First-principles data

With DFT-r2SCAN, we obtain for Ca2ScSbO6 [C2/m] an elastic constant (C44) of 91.7 GPa, an elastic constant (C55) of 100 GPa, an elastic constant (C66) of 71.4 GPa, an elastic constant (C15) of 1.0 GPa, an elastic constant (C25) of -15.8 GPa and an elastic constant (C35) of -20.3 GPa.

With DFT-r2SCAN, we obtain for Pb8Cd(BO3)6 [R-3] an elastic constant (C11) of 70.4 GPa, an elastic constant (C12) of 29.8 GPa, an elastic constant (C13) of 30.2 GPa, an elastic constant (C33) of 49.4 GPa, an elastic constant (C44) of 8.2 GPa and an elastic constant (C14) of 4.6 GPa.

Calculations on YSc2Si4 [Immm] with DFT-r2SCAN yield an elastic constant (C44) of 57.4 GPa, an elastic constant (C55) of 51.2 GPa and an elastic constant (C66) of 97.0 GPa.

Calculations on EuPtIn [Pnma] with DFT-r2SCAN yield an elastic constant (C11) of 106 GPa, an elastic constant (C12) of 63.6 GPa, an elastic constant (C13) of 51.4 GPa, an elastic constant (C22) of 110 GPa, an elastic constant (C23) of 80.0 GPa and an elastic constant (C33) of 125 GPa.

Calculations on C8H11N3O4 [P21] with r2SCAN+rVV10 yield an elastic constant (C11) of 25.6 GPa, an elastic constant (C12) of 28.1 GPa, an elastic constant (C13) of 13.0 GPa, an elastic constant (C22) of 39.9 GPa, an elastic constant (C23) of 14.7 GPa and an elastic constant (C33) of 44.0 GPa.

Calculations on V(BF4)2 [C2/c] with r2SCAN+U yield an elastic constant (C11) of 70.4 GPa, an elastic constant (C12) of 29.4 GPa, an elastic constant (C13) of 4.4 GPa, an elastic constant (C22) of 17.7 GPa, an elastic constant (C23) of -0.4 GPa and an elastic constant (C33) of 35.6 GPa.

Calculations on YMg11Pt [C2/m] with DFT-r2SCAN yield an elastic constant (C11) of 96.2 GPa, an elastic constant (C12) of 24.8 GPa, an elastic constant (C13) of 23.5 GPa, an elastic constant (C22) of 81.1 GPa, an elastic constant (C23) of 42.4 GPa and an elastic constant (C33) of 84.7 GPa.

Calculations on K2CuP3S9 [P21/c] with r2SCAN+rVV10 yield an elastic constant (C46) of -0.7 GPa.

Calculations on Ti3Zn2In2 [Cmmm] with DFT-r2SCAN yield an elastic constant (C11) of 183 GPa, an elastic constant (C12) of 60.1 GPa, an elastic constant (C13) of 63.1 GPa, an elastic constant (C22) of 201 GPa, an elastic constant (C23) of 57.7 GPa and an elastic constant (C33) of 182 GPa.

Calculations on Y2Rh3Pt [R-3m] with DFT-r2SCAN yield an elastic constant (C11) of 268 GPa, an elastic constant (C12) of 123 GPa, an elastic constant (C13) of 120 GPa, an elastic constant (C33) of 278 GPa, an elastic constant (C44) of 63.9 GPa and an elastic constant (C14) of 16.5 GPa.

Calculations on K2Ce(PO4)2 [P21/c] with DFT-r2SCAN yield an elastic constant (C46) of 2.9 GPa.

With DFT-r2SCAN, we obtain for CaNi5As2 [Immm] an elastic constant (C44) of 35.0 GPa, an elastic constant (C55) of 76.6 GPa and an elastic constant (C66) of 55.2 GPa.

Calculations on La4Ni3Rh [Pmm2] with DFT-r2SCAN yield an elastic constant (C11) of 94.9 GPa, an elastic constant (C12) of 52.3 GPa, an elastic constant (C13) of 45.2 GPa, an elastic constant (C22) of 79.5 GPa, an elastic constant (C23) of 63.0 GPa and an elastic constant (C33) of 64.6 GPa.

Calculations on TmNiSn [Pnma] with DFT-r2SCAN yield an elastic constant (C11) of 166 GPa, an elastic constant (C12) of 48.3 GPa, an elastic constant (C13) of 65.1 GPa, an elastic constant (C22) of 164 GPa, an elastic constant (C23) of 108 GPa and an elastic constant (C33) of 166 GPa.

With DFT-r2SCAN, we obtain for CaGdO2 [R-3m] an elastic constant (C11) of 236 GPa, an elastic constant (C12) of 72.6 GPa, an elastic constant (C13) of 91.1 GPa, an elastic constant (C33) of 230 GPa, an elastic constant (C44) of 95.5 GPa and an elastic constant (C14) of 21.7 GPa.

With DFT-r2SCAN, we obtain for MgTiCu4 [P4/mmm] an elastic constant (C11) of 135 GPa, an elastic constant (C12) of 130 GPa, an elastic constant (C13) of 86.3 GPa, an elastic constant (C33) of 159 GPa, an elastic constant (C44) of 70.2 GPa and an elastic constant (C66) of 107 GPa.